DFT results

PBEsol on rescaled r2SCAN geometries predicts that an isolated [110] wire in vacuum, 1.66 nm in diameter, of nickel silicide (NiSi2) in Fm-3m (63 atoms per unit cell, composition Ni21Si42) (remark: this method missed its lab check on elements' work functions) has a work function of 4.72 eV. r2SCAN+rVV10 gives single palladium adatom on a suspended pristine graphene membrane (adsorption geometry, 72-atom sheet under periodic boundary conditions) a work function on the adatom side of the sheet of 3.92 eV. r²SCAN predicts that a freestanding 1.89-nm-thick (110)-oriented thin film of intermetallic RhAl in Pm-3m (9 ML thick) (remark: this method missed its lab check on elements' work functions) has a work function of 4.95 eV. rev-vdW-DF2 gives N adatom layer on CoSi2(110) terminated by both Co and Si atoms (lateral cell area: 1.21 nm²) (remark: the surface itself rearranges; may be far too high, as forms that rebuild the surface were set aside) a WF at 14.0 per nm² of 5.62 eV, a Bader net charge per adsorbed species (mean) at 14.0/nm² of -2.01 e, a WF at 14.8 per nm² of 5.55 eV and a Bader net charge per adsorbed species (mean) at 14.8/nm² of -1.99 e. PBEsol on rescaled r2SCAN geometries predicts that a freestanding 0.74-nm-thick (111)-oriented thin film of intermetallic NiAl in Pm-3m (9-atomic-layer slab, Al termination on both surfaces, ordered F overlayer adsorbed on the upper one at a coverage of 7.1 atoms/nm²) (remark: this method missed its lab check on elements' work functions) has a WF (avg. of top and bottom faces) of 5.72 eV. rev-vdW-DF2 gives an adlayer of (CH3)3CN on Si-terminated tetragonal MoSi2(112) (1.24 nm² cell) (remark: the surface itself rearranges; a forced packing, past saturation) a WF at 4.8 per nm² of 3.61 eV and a Bader net charge per adsorbed species (mean) at 4.8/nm² of -1.38 e. rev-vdW-DF2 predicts that SiF adsorbed on Co/Si-terminated CoSi(100) (lateral cell area: 1.17 nm²) has a WF at 0.9 per nm² of 5.08 eV, a Bader net charge per adsorbed species (mean) at 0.9/nm² of 0.16 e, a WF at 3.4 per nm² of 5.62 eV, a Bader net charge per adsorbed species (mean) at 3.4/nm² of 0.17 e, a WF at 5.1 per nm² of 5.92 eV and a Bader net charge per adsorbed species (mean) at 5.1/nm² of 0.17 e. rev-vdW-DF2 predicts that an adlayer of Cp on Mo/N-terminated β-Mo2N(001) (lateral cell area: 1.62 nm²) has a WF at 2.5 per nm² of 3.60 eV, a Bader net charge per adsorbed species (mean) at 2.5/nm² of -0.75 e, a WF at 3.1 per nm² of 3.74 eV, a Bader net charge per adsorbed species (mean) at 3.1/nm² of -0.69 e, a WF at 3.7 per nm² of 3.78 eV and a Bader net charge per adsorbed species (mean) at 3.7/nm² of -0.66 e.